DFT results

At the HSE06 level, CaLaAuSSe2 (space group Cmcm, no. 63) shows a calculated smallest direct gap of 1.963 eV.

According to HSE06, BeGa2Te4 (space group I-4, no. 82) (under biaxial strain of +1% in the (001) plane) has a calculated smallest direct gap of 1.871 eV, a hole mass (harmonic mean over directions) of 0.266 m_e, an energy relative to the unstrained cell of 1.122 meV/atom and a mean in-plane stress, positive in tension of 0.658 GPa.

At the DD-r2SCANH level, Sr3Pb5O8 (space group I4mm, no. 107) (at the lattice parameters of Ba3Pb5O8) shows a calculated smallest direct gap of 3.310 eV and a median energy of the optical transitions of 6.480 eV.

According to sX-LDA, Li2MgCdP2 (space group P-4m2, no. 115) has a calculated smallest direct gap of 1.820 eV and a hole mass (harmonic mean over directions) of 0.288 m_e.